SiF₄* → SiF₃* + F* on Ir(211) precovered with 16.4 Si/nm², 1.09 nm² cell; harmonic transition-state theory on optB88-vdW//rev-vdW-DF2 (remark: the same calculation in rev-vdW-DF2 missed its lab check on clean surfaces' barriers; the layer is metastable); log10 of the reactive sticking coefficient at 300 °C -7.0
O-deficient site (V_O) with 2 H added, close to the a-HfO₂/a-InGa₃Zn₂O₈ interface, 2.0 Å into the amorphous HfO2 from interface 1; r2SCAN meta-GGA (remark: one site in one model; includes a wider rearrangement of the stack; a lower structure may be missing; not checked against measurements); total binding energy with respect to 2 isolated H atoms (positive = stable), with the charge state held at +2 4.18 eV
near-interface Ga dangling bond with three N back-bonds at SiO₂ on both polar faces of GaN, 0.7 Å into the GaN from interface 1, the Ga face, (0001), of GaN against SiO2, total charge 0, reaction: among the atoms of Ga• + HF, a step that breaks Ga-O, Ga-F, Ga-O and O-H and forms Ga-F and H-H; r²SCAN+rVV10 + transition-state theory with a kT/h prefactor (remark: one path at one site in one model; a more direct path may be much lower; may include a change elsewhere in the stack; more than one step, with one saddle converged; not checked against measurements); log10 k_−1 (k_−1 in s⁻¹, reverse step, ZPE-corrected) at 125 °C 3.9; log10 k_−1 (k_−1 in s⁻¹, reverse step, ZPE-corrected) at 400 °C 7.8
beta-Si₃N₄, carbon replacing nitrogen complexed with carbon replacing silicon, charge +2, spin 1/2, on the N site with 3 Si at a mean 1.73 Å, about Cs symmetry, nucleus: Si with 4 N at 1.71 to 1.80 Å, 4.1 Å from the atom with the most spin, mean of 2 alike; r²SCAN on HSE06 geometries (remark: the isotropic part lacks core polarization); isotropic hyperfine interaction with the ²⁹Si nucleus -11.6 MHz; ²⁹Si anisotropic hyperfine parameter b (with A∥ = a + 2b) -1.35 MHz